DFT results

Calculations on an O atom (neighbours Ga at 1.82 Å (which has 4 O), Zn at 1.98 Å (4 O), In at 2.10 Å (5 O)) in a-InGaZnO₄ (defect-free, quenched sample 6, 1 eV broadening, energy scale calibrated to ZnO's measured peak) with LAK with a full core hole on r²SCAN geometries (remark: not checked against measurements; a learned potential made the glass) yield a cross section at the 1st of 3 maxima in the O K-edge NEXAFS spectrum of 1.11 Mb, an O K-edge XANES peak height (absolute cross section, 2nd of 3 peaks) of 0.83 Mb and an O K-edge absorption cross section at the 3rd of 3 peaks of 0.56 Mb.